Calculated properties

When the band of the Si-O stretch of OH bonded to Hf and Si (one mode per cell) at the reacting site after the step Hf-O-H* + SiCl4 → Hf-O-SiCl3* + HCl (earlier: HfCl4 binds at O-H and loses Cl as HCl, then H2O replaces the grafted group's Cl with OH, releasing HCl (three times)) on α-cristobalite SiO2(101) with a single-silanol density of 4.9 nm⁻² (in-plane cell area of 1.6 nm²) is calculated with rev-vdW-DF2 (remark: such values missed their lab check in r2SCAN+rVV10; the product may have lower forms), the wave number (harmonic) is 811 cm-1.